With rVV10, we obtain for PbGe5P6 (space group Cm, No. 8) an enthalpy of formation of 0.1 eV/atom. With AM05, we obtain for Ag2Al7 (space group P-31m) an average volume per atom of 16 Å³/atom. With r2SCAN+SOC, we obtain for Y2La2O4TeSe (space group Amm2, No. 38) a calculated lowest direct band-gap energy E_dir of 2.453 eV. With HSEsol, we obtain for AgIrSc2 (space group Fm-3m, No. 225) a calculated VBM–CBM gap of 0.0 eV.